Compound & Symmetry & Method & Volume [A^3/atom] \\
\hline
monoclinic CoNi$_2$ & Cm & r2SCAN & 10.6 \\